Calculated properties

In1 N7 Sc6 (Immm, #71) (at 3 gigapascals) was studied in DFT (LDA) (remark: doubtful: the gap is so narrow that the bands may be inverted), where its average electron effective mass equals 0.23 m_0.

Within DFT-PBEsol, Pb2HfZrO6 (Fm-3m) is found to have an average electron effective mass of 0.26 m_0.

Within DFT-PBE, a 2D sheet of Hf1 S2 (biaxial strain ε∥ = +2.25%) is found to have an ionisation energy of 6.55 eV.

O4 Pt2 Si1 (Fd-3m, #227) was studied in PET-OMat-S (machine-learned potential), where its atomic volume equals 11.9 Å³ per atom.